Calculated properties

Q: What does rev-vdW-DF2 give for a nanosheet of SnPtS₂Se₂ [Pm, monoclinic] (1 layer thick) (remark: doubtful)?
A: The electron affinity is 4.77 eV.